InGaZnO4 (amorphous, quench rate = 3 K/ps), In atom (neighbours O at 2.12, 2.13, 2.18, 2.55 and 2.57 Å; H at 1.77 Å; nearest metal Ga at 3.31 Å; 1.77 Å from the defect) at an O vacancy holding one H (charge 0; as H on metal; the missing O was bonded to 1 In, 1 Ga and 2 Zn; nearest metals Ga at 1.8 Å, Zn at 2.1 Å, In at 2.4 Å, Zn at 2.5 Å and Ga at 3.5 Å) / LAK on r2SCAN geometries (remark: not checked against measurements; a learned potential made the glass; it may ionize in a larger cell; the isotropic part lacks core polarization; this form is never the stable one in HSE06) / A_iso(¹¹⁵In): 184 MHz / principal value of A(¹¹⁵In) with the smallest magnitude: 172 MHz / intermediate-magnitude principal value of the ¹¹⁵In hyperfine tensor: 175 MHz / principal value of A(¹¹⁵In) with the largest magnitude: 204 MHz